Crystal & Space group & Case & Theory & Result \\
\hline
MoReS2Se2 & - & 2D sheet & PBEsol+SOC & DOS within ~0.2 eV of EF 0.472 states/eV per atom \\
orthorhombic GeO4Si & Pmn21 & - & HSE06@PBE & calculated band gap Eg 4.9 eV \\
In4As3Sb & Amm2 & -3% biaxial strain in the (001) plane & DFT (PBEsol) & unit-cell parameter a 4.253 Å; b-axis length 8.514 Å; unit-cell parameter c 12.80 Å; crystal density 5.773 g/cm^3; mean nearest-neighbour (NN) spacing 2.638 Å; shortest bond length from As to its first coordination sphere 2.604 Å \\
rhombohedral LuO3Y & R3c & under uniaxial strain of -1.5% in the [11-20] direction & DFT (PBEsol) & average transverse strain 0.546 % \\